## amorphous In-Ga-Zn-O (In:Ga:Zn = 2:1:2), O atom (bonded to 2 In and 2 Zn at 1.99 to 2.17 Å), defect-free, quenched sample 2
LAK on r2SCAN geometries results
remark: such values missed their lab check; a learned potential made the glass
quadrupole coupling C_Q of ¹⁷O: -2.21 MHz

## amorphous In-Ga-Zn-O (In:Ga:Zn = 1:3:2), O atom (bonded to 2 Ga and 1 Zn at 1.85 to 2.01 Å), defect-free, quenched sample 5
HSE06 on r2SCAN geometries results
remark: such values missed their lab check; a learned potential made the glass
quadrupole coupling C_Q of ¹⁷O: 4.12 MHz

## RuH(PF3) adsorbed on Ru(0001)
optB88-vdW//rev-vdW-DF2 results
remark: the same calculation in rev-vdW-DF2 missed its lab check; a bond is so stretched that an adsorbate may be little more than its pieces; a ligand is bound by another atom than usual
formation energy (against Ru(s), HF(g), PH3(g) and H2(g)): -2.43 eV

## V_O–2F complex near the interface of a-HfO2 on a-In3GaZn2O8, 6.4 Å into the amorphous In3GaZn2O8 from interface 1
r²SCAN results
remark: one site in one model; a lower structure may be missing; not checked against measurements
passivation reaction energy (negative if exothermic) exchanging atoms with F2 molecules (Fermi level at mid-gap of amorphous In3GaZn2O8): -4.74 eV
passivation reaction energy (negative if exothermic) from 2 HF, releasing H2 (Fermi level at mid-gap of amorphous In3GaZn2O8): 0.90 eV

## freestanding ZrO2 membrane with (110) faces and 4 cation layers, derived from the centrosymmetric Pbcn polymorph, indexed on a 5.0 × 5.6 × 5.2 Å cell, bare
PBEsol on r2SCAN+rVV10 geometries results
remark: not checked against measurements
energy of the crystal that it was cut from relative to the bulk monoclinic (P21/c) phase: 159.5 meV per cation

## alpha-quartz SiO2, Fe interstitial, in its lowest form at each charge
DD-r2SCAN results
remark: the supercell may bias an open shell's anisotropy; not checked against measurements
lowest principal value of the elastic dipole (positive if it expands the crystal) (charge +2, Fermi level at the valence band top): -1.8 eV
middle principal value of the elastic dipole (positive if it expands the crystal) (charge +2, Fermi level at the valence band top): -0.6 eV
highest principal value of the elastic dipole (positive if it expands the crystal) (charge +2, Fermi level at the valence band top): 4.8 eV

## Mo(110) with one threefold-site O atom per two top-layer Mo atoms (2×1 periodicity), Cl atom (bonded to Si, and to Mo of the surface) of intact adsorbed SiMe3Cl, coverage 0.89 per nm²
RPBE ΔSCF on r2SCAN+rVV10 geometries results
remark: not checked against measurements; at best metastable, as a reacted form is lower
core-level Cl 2p3/2 binding-energy shift (relative to Cl bonded to Si in gaseous SiMe3Cl, after adding the adsorbate-free surface's work function): -0.63 eV

## bare TiN(100), tetrakis(dimethylamido)hafnium adsorbed on a full inhibitor layer of trimethoxy(propyl)silane (bound by Si(nPr)(OMe)3 → SiC5H13O2* + CH3O*; 1.7 per nm²), less one molecule per cell,, 1.78 nm² cell
r2SCAN+rVV10 results
remark: not checked against measurements; its electronic state is in doubt
molecular adsorption energy (negative if bound): -1.10 eV